Calculated properties

compound & space group & method & result & experiment \\
\hline
Ba(ClO$_{3}$)$_{2}$·H$_{2}$O & No. 15 & r2SCAN & volumetric mass density 3.25 g/cm3; energy above the convex hull of competing phases 97 meV/atom; atomization energy per atom 3.35 eV/atom & density = 3.18 g/cm³ (monoclinic) \\
Ba$_{2}$Pd$_{3}$Si$_{5}$ & No. 72 & r2SCAN & volumetric mass density 6.14 g/cm3; energy above the convex hull of competing phases 62 meV/atom; atomization energy per atom 4.55 eV/atom; Fermi-level density of states 0.40 per eV per atom & - \\
Ca$_{2}$GaSbS$_{5}$ & No. 62 & r²SCAN+rVV10 & volumetric mass density 3.43 g/cm3; energy above the convex hull of competing phases 102 meV/atom; atomization energy per atom 4.18 eV/atom & - \\
CsAsTeO$_{6}$ & No. 74 & r2SCAN & volumetric mass density 5.96 g/cm3; energy above the convex hull of competing phases 33 meV/atom; atomization energy per atom 3.91 eV/atom & - \\